- SiSe₂ (silicon diselenide) (Ibam, #72), at 4 GPa: r2SCAN+D3(BJ) median energy of the optical transitions 6.292 eV
- AuNCO (Pm, #6): rev-vdW-DF2 median energy of the optical transitions 3.321 eV
- ordered Hg₀.₆Zn₀.₄S (I-4m2, #119), on the lattice of Cd3Zn2S5: DFT-r2SCAN median energy of the optical transitions 5.112 eV
- HfZr₂S₂Se₄ (P3m1, #156), +0.75% biaxial strain in the (0001) plane: rev-vdW-DF2 median energy of the optical transitions 2.568 eV, energy relative to the unstrained cell 1.100 meV/atom, mean in-plane stress, positive in tension 1.037 GPa